Q: What does r2SCAN meta-GGA give for TaAu5 (C2/m)?
A: The lattice constant a is 12.31 Å, the lattice constant b is 2.875 Å, the lattice constant c is 6.181 Å, the density is 18.31 g/cm³, the mean distance to the nearest neighbour is 2.842 Å and the β of the conventional cell is 104.9 °.

Task: estimate the r2SCAN meta-GGA result for Zn2Cu (P4/nmm) (-3.6% biaxial strain in the (001) plane).
Answer: lattice constant a 2.708 Å, lattice constant c 10.63 Å, density 8.274 g/cm³, mean distance to the nearest neighbour 2.577 Å, shortest distance from Cu to its first shell of neighbours 2.506 Å and longest distance from Cu to its first shell of neighbours 2.708 Å
As measured, unstrained Zn2Cu (danbaite, cubic) has a density of 7.36 g/cm³ (calculated from cell, X-ray).

Q: What does r2SCAN meta-GGA give for NaBaAgVSe4 (I-4, #82)?
A: The lattice constant a is 7.309 Å, the lattice constant c is 8.234 Å, the density is 4.795 g/cm³ and the mean distance to the nearest neighbour is 2.591 Å.

Q: What does r2SCAN meta-GGA give for VNi2Ag (P4/mmm)?
A: The lattice constant a is 2.656 Å, the lattice constant c is 7.230 Å, the density is 8.992 g/cm³ and the mean distance to the nearest neighbour is 2.531 Å.

Q: What does HSE06 hybrid DFT give for SrCaMgPAs (Cmc21, #36) (pressurized to 0.5 GPa)?
A: The lattice constant a is 4.301 Å, the lattice constant b is 16.58 Å, the lattice constant c is 7.213 Å, the density is 3.330 g/cm³, the mean distance to the nearest neighbour is 2.750 Å and the shortest distance from Sr to its first shell of neighbours is 3.073 Å.

Q: What does HSE06+D3 give for CaClI (C2/m, #12) (pressurized to 1.5 GPa)?
A: The lattice constant a is 13.63 Å, the lattice constant b is 4.279 Å, the lattice constant c is 7.241 Å, the density is 3.450 g/cm³, the mean distance to the nearest neighbour is 2.842 Å and the shortest distance from I to its first shell of neighbours is 3.088 Å.

Q: What does DFT (PBEsol) give for Ag2Te2Se (C2/m, #12)?
A: The lattice constant a is 7.209 Å, the lattice constant b is 4.083 Å, the lattice constant c is 8.908 Å, the density is 7.239 g/cm³, the mean distance to the nearest neighbour is 2.753 Å and the β of the conventional cell is 105.8 °.

Task: estimate the HSE06 hybrid DFT result for MgCd3Zn2Se6 (P3m1, #156) ((11-20) biaxial strain, ε = +1.6%).
Answer: lattice constant a 4.247 Å, lattice constant c 21.11 Å, density 4.943 g/cm³, mean distance to the nearest neighbour 2.575 Å, shortest distance from Se to its first shell of neighbours 2.490 Å and longest distance from Se to its first shell of neighbours 2.682 Å

Q: What does HSE06 hybrid DFT give for Mg2SnPbPAs3 (P1, #1)?
A: The lattice constant a is 6.053 Å, the lattice constant b is 6.097 Å, the lattice constant c is 7.363 Å, the density is 4.730 g/cm³ and the mean distance to the nearest neighbour is 2.576 Å.

Task: estimate the r2SCAN meta-GGA result for Al2NP (Cm) (-2% uniaxial strain along [100]).
Answer: lattice constant a 11.19 Å, lattice constant b 3.462 Å, lattice constant c 6.089 Å, density 2.832 g/cm³, mean distance to the nearest neighbour 2.012 Å and shortest distance from P to its first shell of neighbours 2.291 Å

Task: estimate the DFT (PBEsol) result for Sr2AlBiO6 (I4/m, #87).
Answer: lattice constant a 5.554 Å, lattice constant c 8.090 Å, density 6.750 g/cm³ and mean distance to the nearest neighbour 2.068 Å

Q: What does r2SCAN meta-GGA give for BiCuO4 (Cmmm, #65) ((001) biaxial strain, ε = +1%)?
A: The lattice constant a is 6.580 Å, the lattice constant b is 6.600 Å, the lattice constant c is 3.260 Å, the density is 7.894 g/cm³, the mean distance to the nearest neighbour is 1.978 Å and the shortest distance from O to its first shell of neighbours is 1.906 Å.

Task: estimate the r2SCAN meta-GGA result for InBN2 (P-4m2, #115) ((110) biaxial strain, ε = -0.75%).
Answer: lattice constant a 2.934 Å, lattice constant c 4.625 Å, density 6.409 g/cm³, mean distance to the nearest neighbour 1.780 Å, shortest distance from In to its first shell of neighbours 2.107 Å and longest distance from In to its first shell of neighbours 2.107 Å

Task: estimate the DFT (PBEsol) result for Cs2Bi2O5 (P1, #1) (-1.5% [100] uniaxial strain).
Answer: lattice constant a 5.802 Å, lattice constant b 6.689 Å, lattice constant c 6.953 Å, density 6.059 g/cm³, mean distance to the nearest neighbour 2.275 Å and shortest distance from Cs to its first shell of neighbours 2.879 Å

Q: What does r2SCAN meta-GGA give for HgSnSe (Cmme, #67)?
A: The lattice constant a is 5.977 Å, the lattice constant b is 6.045 Å, the lattice constant c is 9.177 Å, the density is 7.978 g/cm³, the mean distance to the nearest neighbour is 2.828 Å and the shortest distance from Hg to its first shell of neighbours is 2.989 Å.

Q: What does r2SCAN meta-GGA give for ScAl3N4 (Amm2, #38) (pressurized to 8 GPa)?
A: The lattice constant a is 3.131 Å, the lattice constant b is 6.309 Å, the lattice constant c is 8.895 Å, the density is 3.439 g/cm³, the mean distance to the nearest neighbour is 1.892 Å and the shortest distance from N to its first shell of neighbours is 1.848 Å.